At the r2SCAN+rVV10 level, monoclinic Sn₆SbAs₂Te₃ in #12 shows a nearest neighbours (Sn–As) of 2.89 Å, a nearest neighbours (Sn–Sb) of 3.02 Å and a nearest neighbours (Sn–Te) of 3.06 Å. At the r²SCAN level, orthorhombic AlIrZr in #38 shows a formation energy of -0.90 eV/atom.